Formula  Case  Theory  Remark  Log10 of the rate constant of crossing the barrier in s⁻¹ (from the adsorbed state, 400 °C)
(101)-oriented alpha-cristobalite SiO2 with a silanol number of 4.9 OH/nm2 (all single silanols)  reaction O-Ti(OMe)3* + H2O → O-Ti(OH)(OMe)2* + MeOH (co-reactant's ligand exchange; following O-H* + Ti(OMe)4 → O-Ti(OMe)3* + MeOH; the grafted Ti is bonded to one O and one OH of the surface), computational cell spanning 1.63 nm^2  transition-state theory on HSE06-D3(BJ)//r2SCAN+rVV10 with a CCSD(T) cluster correction  r2SCAN+rVV10 missed its lab check on barriers; the products lie above the transition state  9.3